Computed values

Q: What does DFT (r2SCAN) give for the (021) surface of V3Mo2Re4N8 (Pmn21)?
A: The surface energy is 2.70 J/m2.